Simulation summary

PBEsol gives cubic Sc4SN3 (Pm-3m) a K0 of 175 GPa.
PBEsol predicts that B2 IrAl (Pm-3m) (at 2.5 GPa) has a K0 of 261 GPa.
PBE gives rocksalt CdO a K0 of 127 GPa. Experimentally, it has a bulk modulus of 140 GPa.
PBEsol gives InGaN2 (P3m1) (-1% biaxial strain in the (0001) plane) a K0 of 164 GPa.